{"compound": "glassy InGaZnO4", "system": "reaction Ga-O + H2 → Ga-H + H-O of one molecule with one Ga-O bond, mean value for 3 representative bonds", "method": "r2SCAN on r2SCAN+rVV10 geometries", "remark": "barely checked against measurements; a learned potential made the glass; probably about 0.2 eV too low, to judge by coupled cluster on molecules; the search is unsure in glasses with a metal; reducing the cations instead may be far more favourable; at some sites the attacked bond doesn't fully break", "transition-state energy (relative to the free gas and the empty glass) [eV]": 2.23}